DFT results

At the DFT-r2SCAN level, MgPb [Pmma] (+1.5% biaxial strain in the (001) plane) shows a mean Fermi velocity of 11.79 10⁵ m/s and a mean in-plane stress, positive in tension of 0.973 GPa. At the DFT-PBE level, InBBi2 [R3m] (remark: doubtful) shows a mean Fermi velocity of 6.433 10⁵ m/s. At the DFT-PBEsol level, titanium diselenide (TiSe2) [P-3m1] (with the lattice vectors of SnSe2) shows a mean Fermi velocity of 2.016 10⁵ m/s. At the DFT-PBE level, α′-Ag3In [Pm-3m] (remark: doubtful) shows a mean Fermi velocity of 12.22 10⁵ m/s. According to DFT-PBEsol, Zn2CdPb [F-43m] has a mean Fermi velocity of 10.17 10⁵ m/s. At the DFT-PBE level, Cd2Bi [P6/mmm] shows a mean Fermi velocity of 8.751 10⁵ m/s. At the RPBE+D3 level, indium bismuthide (InBi) [Pmmn] ((001) biaxial strain, ε = -1%) (remark: doubtful) shows a mean Fermi velocity of 10.19 10⁵ m/s. According to RPBE, ordered Si0.5Ge0.5 [P6_3/mmc] has a mean Fermi velocity of 11.72 10⁵ m/s and an energy relative to the P-6m2 structure of 345.2 meV/atom. According to DFT-PBE, HfMoN2 [P-3m1] (remark: doubtful) has a mean Fermi velocity of 3.455 10⁵ m/s. According to LAK, AgCuGa [R3m] has a mean Fermi velocity of 10.65 10⁵ m/s. According to WC, niobium phosphide (NbP) [P-6m2] has a mean Fermi velocity of 3.229 10⁵ m/s. At the DFT-PBE level, elemental silver (Ag) shows a mean Fermi velocity of 14.57 10⁵ m/s. At the SCAN level, In2Pb [Fm-3m] (with the lattice vectors of Mg2Pb) shows a mean Fermi velocity of 10.33 10⁵ m/s. According to DFT-PBE, NiCu [P-6m2] has a mean Fermi velocity of 3.301 10⁵ m/s, a largest spin moment on one atom of 0.185 μB and an energy relative to the P4/mmm structure of -21.94 meV/atom. At the PW91 level, hafnium mononitride (HfN) [P6_3/mmc] ((0001) biaxial strain, ε = -0.5%) (remark: doubtful) shows a mean Fermi velocity of 4.860 10⁵ m/s. At the r2SCAN+rVV10 level, bcc gold (remark: doubtful) shows a mean Fermi velocity of 14.83 10⁵ m/s. According to DFT-PBEsol, Pd3Ir [Pm-3m] (remark: doubtful) has a mean Fermi velocity of 3.245 10⁵ m/s. According to DFT-PBEsol, triiron silicide (Fe3Si) [Pm-3m] has a mean Fermi velocity of 2.349 10⁵ m/s, a largest spin moment on one atom of 2.091 μB, a Drude plasma energy (mean over directions) of 3.699 eV and a resistivity times mean free path, ρλ (mean over directions) of 10.21 10⁻¹⁶ Ω m². When Fe3Si (D0_3 (AlFe3 type), Fm-3m) is measured, the ordered moment is 2.2 μB (for Fe, 0 K, C site). According to DFT-r2SCAN, ordered In0.5Ga0.5P [R-3m] (remark: doubtful) has a mean Fermi velocity of 6.837 10⁵ m/s. According to DFT-PBE, full-Heusler FeCo2In ((001) biaxial strain, ε = +3%) has a mean Fermi velocity of 4.526 10⁵ m/s, a largest spin moment on one atom of 2.831 μB, an energy relative to the unstrained cell of 11.99 meV/atom and a mean in-plane stress, positive in tension of 4.933 GPa. According to DFT-r2SCAN, PbSiSb2 [P3m1] (remark: doubtful) has a mean Fermi velocity of 8.159 10⁵ m/s. At the AM05 level, rock-salt AgF [Fm-3m] (+1% biaxial strain in the (110) plane, other dimensions held) shows a mean Fermi velocity of 2.081 10⁵ m/s, an energy relative to the unstrained cell of 0.556 meV/atom and a mean in-plane stress, positive in tension of 1.258 GPa. At the rVV10 level, delta-tantalum mononitride [Fm-3m] shows a mean Fermi velocity of 9.520 10⁵ m/s. At the DFT-PBEsol level, rock-salt InP [Fm-3m] (remark: doubtful) shows a mean Fermi velocity of 7.314 10⁵ m/s.